First-principles data

Within r²SCAN+rVV10, La3LuAl4O12 (space group No. 229) (remark: doubtful: it includes the strain energy of another functional's geometry) is found to have a ΔH_mix relative to LaAlO3 (Pm-3m) and LuAlO3 (Pm-3m) of 6.047 meV atom⁻¹.